Computed values

Formula, System, Method, Remark, Weakening of adsorption relative to the clean surface (positive if weaker) [eV]
HI adsorbed on Ru(0001) precovered with 11.8 F per nm², 1.02 nm² cell, r2SCAN+rVV10//rev-vdW-DF2, the same calculation in rev-vdW-DF2 missed its lab check on clean surfaces; an adsorbed state may be short-lived, 0.19